Relaxed structures from a DFT study of cyclo[CCCCHCHCH] adsorbed on Si-terminated tetragonal WSi2(112) precovered with 14.5 Si per nm²

They can include metastable forms and reference structures, such as a clean host or a free molecule. Learned potentials proposed many of the starting structures, and made any amorphous part.

A slab (C6H3Si78W24), relaxed in rev-vdW-DF2 with the first 48 atoms held:
111
Lattice="12.8777 0 0 -3.2607 9.6582 0 0 0 27.5" pbc="T T F"
Si 3.079 3.092 6
Si 9.518 3.092 6
Si -0.154 6.311 6
Si 6.285 6.311 6
Si 3.051 9.531 6
Si 9.49 9.531 6
Si 5.51 2.3 6.67
Si 11.949 2.3 6.67
Si 2.276 5.519 6.67
Si 8.715 5.519 6.67
Si -0.957 8.739 6.67
Si 5.482 8.739 6.67
W 1.479 1.485 7.322
W 7.918 1.485 7.322
W 4.685 4.705 7.322
W 11.124 4.705 7.322
W 1.451 7.924 7.322
W 7.89 7.924 7.322
Si 3.887 0.671 7.973
Si 10.326 0.671 7.973
Si 0.654 3.89 7.973
Si 7.093 3.89 7.973
Si 3.86 7.109 7.973
Si 10.299 7.109 7.973
Si 3.085 3.098 8.643
Si 9.524 3.098 8.643
Si -0.148 6.317 8.643
Si 6.29 6.317 8.643
Si 3.057 9.537 8.643
Si 9.496 9.537 8.643
W 5.493 2.283 9.294
W 11.932 2.283 9.294
W 2.26 5.503 9.294
W 8.699 5.503 9.294
W -0.973 8.722 9.294
W 5.465 8.722 9.294
Si 1.462 1.468 9.946
Si 7.901 1.468 9.946
Si 4.668 4.688 9.946
Si 11.107 4.688 9.946
Si 1.435 7.907 9.946
Si 7.874 7.907 9.946
Si 3.893 0.676 10.616
Si 10.332 0.676 10.616
Si 0.66 3.896 10.616
Si 7.099 3.896 10.616
Si 3.866 7.115 10.616
Si 10.304 7.115 10.616
W 3.079 3.083 11.322
W 9.506 3.108 11.273
W -0.169 6.319 11.296
W 6.3 6.316 11.313
W 3.051 9.52 11.3
W 9.483 9.531 11.257
Si 5.508 2.269 11.893
Si 11.904 2.274 11.93
Si 2.258 5.465 11.913
Si 8.716 5.524 11.908
Si 5.472 8.718 11.915
Si -1.022 8.746 11.965
Si 7.937 7.974 12.477
Si 1.471 1.448 12.61
Si 4.683 4.695 12.614
Si 11.094 4.699 12.65
Si 1.453 7.91 12.643
Si 7.898 1.476 12.681
W 3.927 0.703 13.248
W 0.617 3.895 13.213
W 7.124 3.902 13.214
W 3.864 7.085 13.215
W 10.275 0.687 13.256
W 10.314 7.148 13.362
Si 9.547 3.108 13.849
Si -0.21 6.233 13.835
Si 6.266 6.234 13.936
Si 3.002 9.46 13.892
Si 2.917 3.077 14.03
Si -0.473 1.698 14.392
Si 5.392 2.627 14.485
Si 8.844 5.395 14.527
Si 2.083 5.76 14.489
Si 5.23 9.038 14.515
Si -0.522 8.504 14.677
Si 8.085 8.453 14.759
Si -2.627 9.435 15.274
Si 2.767 1.182 15.602
Si -0.35 4.165 15.734
Si 4.483 6.268 15.679
Si 7.691 3.312 15.828
Si 9.493 1.523 15.875
Si -1.98 6.016 15.913
Si 5.033 0.445 15.999
Si 3.778 4.014 16.23
Si 6.889 7.063 16.296
Si 11.677 2.107 16.626
Si 1.655 5.115 16.735
Si 3.159 8.059 16.807
Si 8.627 5.363 16.934
Si 5.417 8.991 16.898
Si 5.635 2.568 16.964
Si -0.556 7.702 16.973
C -2.697 9.567 17.168
C -0.238 0.916 17.763
C -1.749 8.838 17.932
Si 1.467 7.029 18.134
C -0.138 1.116 19.15
C -1.684 9.066 19.314
H 12.144 1.896 19.634
C 0.74 0.35 19.919
H -0.954 8.525 19.922
H 0.802 0.517 20.996

A slab (C6H3Si78W24), relaxed in rev-vdW-DF2 with the first 48 atoms held:
111
Lattice="12.8777 0 0 -3.2607 9.6582 0 0 0 27.5" pbc="T T F"
Si 3.079 3.092 6
Si 9.518 3.092 6
Si -0.154 6.311 6
Si 6.285 6.311 6
Si 3.051 9.531 6
Si 9.49 9.531 6
Si 5.51 2.3 6.67
Si 11.949 2.3 6.67
Si 2.276 5.519 6.67
Si 8.715 5.519 6.67
Si -0.957 8.739 6.67
Si 5.482 8.739 6.67
W 1.479 1.485 7.322
W 7.918 1.485 7.322
W 4.685 4.705 7.322
W 11.124 4.705 7.322
W 1.451 7.924 7.322
W 7.89 7.924 7.322
Si 3.887 0.671 7.973
Si 10.326 0.671 7.973
Si 0.654 3.89 7.973
Si 7.093 3.89 7.973
Si 3.86 7.109 7.973
Si 10.299 7.109 7.973
Si 3.085 3.098 8.643
Si 9.524 3.098 8.643
Si -0.148 6.317 8.643
Si 6.29 6.317 8.643
Si 3.057 9.537 8.643
Si 9.496 9.537 8.643
W 5.493 2.283 9.294
W 11.932 2.283 9.294
W 2.26 5.503 9.294
W 8.699 5.503 9.294
W -0.973 8.722 9.294
W 5.465 8.722 9.294
Si 1.462 1.468 9.946
Si 7.901 1.468 9.946
Si 4.668 4.688 9.946
Si 11.107 4.688 9.946
Si 1.435 7.907 9.946
Si 7.874 7.907 9.946
Si 3.893 0.676 10.616
Si 10.332 0.676 10.616
Si 0.66 3.896 10.616
Si 7.099 3.896 10.616
Si 3.866 7.115 10.616
Si 10.304 7.115 10.616
W 9.493 9.532 11.246
W 3.088 3.078 11.322
W 9.502 3.089 11.266
W -0.164 6.322 11.281
W 6.29 6.314 11.341
W 3.04 9.522 11.314
Si 5.507 2.25 11.906
Si 11.915 2.272 11.895
Si 2.263 5.497 11.9
Si 8.713 5.512 11.885
Si -1.018 8.748 11.946
Si 5.469 8.719 11.911
Si 1.448 1.465 12.594
Si 4.691 4.705 12.624
Si 11.112 4.68 12.621
Si 7.954 8.002 12.567
Si 7.909 1.462 12.696
Si 1.431 7.941 12.682
W 10.339 0.708 13.233
W 0.644 3.907 13.158
W 3.88 0.69 13.326
W 7.141 3.885 13.256
W 3.845 7.105 13.288
W 10.333 7.1 13.272
Si 9.567 3.106 13.833
Si -0.128 6.267 13.809
Si 6.315 6.28 13.929
Si 2.945 3.143 13.967
Si 2.971 9.487 14.002
Si -0.508 1.851 14.417
Si 5.377 2.595 14.506
Si 8.81 5.459 14.489
Si 2.136 5.646 14.502
Si 5.349 9.059 14.478
Si -0.845 8.571 14.594
Si 8.796 8.725 14.787
Si 2.488 1.423 15.567
Si -0.361 4.125 15.645
Si -1.967 5.924 15.557
Si 4.703 6.027 15.637
Si 9.664 1.46 15.808
Si 7.636 3.122 15.839
Si 7.086 7.333 15.972
Si 4.56 0.452 16.098
Si 0.363 0.593 16.239
Si 3.492 7.98 16.164
Si 3.745 3.885 16.255
Si 1.658 5.006 16.723
Si 8.197 5.346 16.779
Si 0.058 8.132 16.781
Si 5.565 8.982 16.899
Si 11.671 2.282 16.983
Si 5.533 2.427 16.982
C 10.609 6.705 17.243
Si 1.927 7.116 17.728
C 9.48 6.18 17.914
C -1.441 7.678 17.851
C 9.216 6.599 19.226
C -1.729 8.073 19.166
H -1.099 8.814 19.665
H 8.339 6.224 19.76
C 10.058 7.526 19.847
H 9.848 7.841 20.871

A slab (Si78W24), relaxed in rev-vdW-DF2 with the first 48 atoms held:
102
Lattice="12.8777 0 0 -3.2607 9.6582 0 0 0 27.5" pbc="T T F"
Si 3.079 3.092 6
Si 9.518 3.092 6
Si -0.154 6.311 6
Si 6.285 6.311 6
Si 3.051 9.531 6
Si 9.49 9.531 6
Si 5.51 2.3 6.67
Si 11.949 2.3 6.67
Si 2.276 5.519 6.67
Si 8.715 5.519 6.67
Si -0.957 8.739 6.67
Si 5.482 8.739 6.67
W 1.479 1.485 7.322
W 7.918 1.485 7.322
W 4.685 4.705 7.322
W 11.124 4.705 7.322
W 1.451 7.924 7.322
W 7.89 7.924 7.322
Si 3.887 0.671 7.973
Si 10.326 0.671 7.973
Si 0.654 3.89 7.973
Si 7.093 3.89 7.973
Si 3.86 7.109 7.973
Si 10.299 7.109 7.973
Si 3.085 3.098 8.643
Si 9.524 3.098 8.643
Si -0.148 6.317 8.643
Si 6.29 6.317 8.643
Si 3.057 9.537 8.643
Si 9.496 9.537 8.643
W 5.493 2.283 9.294
W 11.932 2.283 9.294
W 2.26 5.503 9.294
W 8.699 5.503 9.294
W -0.973 8.722 9.294
W 5.465 8.722 9.294
Si 1.462 1.468 9.946
Si 7.901 1.468 9.946
Si 4.668 4.688 9.946
Si 11.107 4.688 9.946
Si 1.435 7.907 9.946
Si 7.874 7.907 9.946
Si 3.893 0.676 10.616
Si 10.332 0.676 10.616
Si 0.66 3.896 10.616
Si 7.099 3.896 10.616
Si 3.866 7.115 10.616
Si 10.304 7.115 10.616
W 9.49 9.535 11.23
W 3.086 3.095 11.3
W 9.51 3.078 11.255
W -0.152 6.332 11.319
W 6.285 6.316 11.323
W 3.041 9.513 11.318
Si 5.502 2.255 11.9
Si 11.918 2.276 11.907
Si 2.262 5.505 11.913
Si 8.718 5.496 11.886
Si -1.016 8.741 11.946
Si 5.469 8.712 11.919
Si 1.447 1.49 12.572
Si 4.691 4.699 12.628
Si 7.952 7.998 12.551
Si 7.913 1.453 12.7
Si 11.1 4.669 12.654
Si 1.435 7.949 12.692
W 10.36 0.695 13.23
W 0.655 3.915 13.177
W 7.132 3.872 13.195
W 10.305 7.09 13.238
W 3.858 0.731 13.269
W 3.859 7.104 13.322
Si 9.56 3.112 13.844
Si 6.34 6.246 13.917
Si -0.192 6.257 13.891
Si 2.975 3.105 13.97
Si 2.968 9.496 14.001
Si -0.508 1.89 14.445
Si 5.416 2.578 14.5
Si 2.245 5.532 14.514
Si 8.698 5.517 14.469
Si -1.161 8.848 14.496
Si 5.362 9.065 14.485
Si 8.798 8.723 14.764
Si 2.712 1.38 15.679
Si -0.372 4.139 15.672
Si 4.869 5.985 15.74
Si 9.706 1.466 15.794
Si 7.786 3.285 15.796
Si 10.862 5.952 15.753
Si 7.225 7.246 16.039
Si 4.849 0.373 16.114
Si -0.144 7.455 16.08
Si 3.534 7.868 16.105
Si 0.478 0.578 16.182
Si 3.786 3.889 16.292
Si 1.693 5.088 16.778
Si 5.681 2.493 16.937
Si 8.677 5.403 16.89
Si 5.587 8.947 16.873
Si 11.744 2.241 16.984
Si 1.701 7.405 17.569
